First-principles data

* V4ZnGeC2(11-20) surface [P-6m2], 4.4 Å thick layer: r2SCAN+rVV10 DOS within ~0.2 eV of E_F 0.496 states/eV per atom
* Ir2CoAl4 [R-3m], neutral vacant aluminum site (VAl) (11-fold site), 28-atom simulation cell, with respect to the elemental phases: DFT-PBEsol E_form 3.74 eV
* Mo3Ru [Pm-3n], neutral vacant ruthenium site (VRu), 32-atom simulation cell: HSEsol DOS within ~0.4 eV of E_F 0.835 states/eV per atom
* TiTaWMo [F-43m], neutral Mo-on-W antisite, 32-atom cell: DFT-PBEsol DOS within ~0.4 eV of E_F 1.165 states/eV per atom
* Ca3Mg4 [I4/mmm]: r2SCAN-L (remark: doubtful: it includes the strain energy of another functional's geometry) formation energy per atom -0.05 eV/atom
* Fr2Te3 [Cmc2_1]: PET-MAD-S 1.6 (machine-learned potential) compression modulus 11 GPa
* Ba3MnSb2O6 [P-3]: DFT (r2SCAN) cell length a 5.868 angstrom, lattice constant c 7.010 angstrom
* PtIn2(311) surface [Fm-3m], 7.7 Å thick layer: DFT (LDA) (remark: doubtful: it includes the strain energy of another functional's geometry) γ_surf 1.41 J m-2